Computed values

Compound	Symmetry	System	observed	Theory	Remark	Result
HgZn₂S₃	P2₁	-	-	DFT-HSE06	-	calculated widest gap near the Fermi level 1.862 eV; calculated gap between filled and empty levels 1.862 eV
WCo5Al4	P4/mmm	-	-	PET-OMat-S (machine-learned potential)	without LO-TO splitting	top optical phonon 396 cm⁻¹
NbSiSb	P4/nmm	Sb-site Bi, substitution level 1/8	-	MS-B86bl	-	density of states within about 0.4 eV of the Fermi level 0.225 states/eV per atom
Cu₂Al₃	P3̄m1	Cu-site Zr, substitution level 1/18	-	DFT-PBEsol	-	substitution energy 1.6 eV
MgScPt₄Si₂	Amm2	neutral Pt-on-Si antisite defect (6-fold site), supercell size: 24 atoms	-	HSE12s	-	density of states within about 0.4 eV of the Fermi level 0.297 states/eV per atom
LiTaCoAl	F4̄3m	neutral missing Al atom, 32-atom cell, chemical potentials of the pure elements	-	MACE-MPA-0 (machine-learned potential)	-	defect formation energy 3.8 eV
Sc2Ni12P7	P-6	neutral Sc vacancy (18-fold site), 42-atom cell	-	DFT-r2SCAN	-	density of states within about 0.4 eV of the Fermi level 0.534 states/eV per atom
Ba₂UNiO₆	Fm3̄m	-	-	HISS	doubtful	bulk modulus 133 GPa
Sr₂AsCl (112̄0)	R3̄m	6.7-Å-thick slab	-	r2SCAN+SOC	-	ionization potential 3.4 eV
CrAu₄	I4/m	-	-	DFT (LDA)	-	net moment 0.7 μB per atom
Cu₂InAlTe₄	I4̄2m	-	-	optPBE-vdW	-	hole mass (harmonic mean over directions) 0.142 m_e
chalcopyrite copper gallium sulfide	I4̄2d	Cu-site Hf, substitution level 1/8	-	DFT (LDA)	doubtful	net spin moment of the cell 1.063 μB
trigonal potassium hexafluorogermanate	-	neutral O interstitial defect, 27-atom cell, chemical potentials of the pure elements	-	DFT (LDA)	doubtful: it includes the strain energy of another functional's geometry	defect formation energy 2.1 eV
Pd₈CuSi₂ (001)	Immm	17.1-Å-thick slab	-	TASK	-	density of states within about 0.2 eV of the Fermi level 0.352 states/eV per atom
Hf₃Ti₂TaN₆ (010)	C2/m	9.3-Å-thick slab	-	DFT-HSE06	doubtful: it includes the strain energy of another functional's geometry	surface energy 2.6 J/m²
orthorhombic dimolybdenum carbide	-	C-site N, substitution level 1/8	-	optPBE-vdW	-	density of states within about 0.4 eV of the Fermi level 0.627 states/eV per atom
MgAu3Cu	C2/c	-	-	DFT-r2SCAN	-	lattice constant a 4.743 Å; lattice constant b 14.85 Å; lattice constant c 4.749 Å
Au₂Ag₇ (101̄0)	P6̄2m	13.7-Å-thick slab	-	DFT-HSE06	doubtful: it includes the strain energy of another functional's geometry	surface energy 0.8 J/m²
In₃Ga₂AlSb₆	P2	neutral missing In atom (site 1 of 2), supercell size: 24 atoms	-	r2SCAN+D3(BJ)	-	calculated widest gap near the Fermi level 0.296 eV; calculated gap between filled and empty levels 0.000 eV
Y2ScCu3	P4/mmm	(110) surface, 9.5 Å film	-	HISS	-	work function 3.3 eV
InGa₄AlAs₆	Pm	neutral missing In atom, 48-atom cell, chemical potentials of the pure elements	-	vdW-DF3-opt2	doubtful: it includes the strain energy of another functional's geometry	defect formation energy 2.3 eV
Lu₄Te₃O₄	C2/m	-	-	DFT-PBEsol	doubtful: the k-mesh, or the interpolation on it, may be too coarse	median energy of the optical transitions 1.240 eV
Mg₂ZnS₂Se (110)	Cmc2₁	6.0-Å-thick slab	-	HISS	-	calculated band gap 4.5 eV
SnS	P4/nmm	(001) surface, 17.2 Å film	SnS (Pnma): ionisation energy = 4.71 eV (single crystal, 300 K, XPS)	DFT-r2SCAN	-	ionization potential 4.6 eV